When BaAu2Sn [R-3m] is calculated with r2SCAN, the near-Fermi-level density of states (DOS, window half-width ≈ 0.2 eV) is 0.389 states/eV per atom and the mean magnitude of the group velocity on the Fermi surface is 7.663 10⁵ m/s.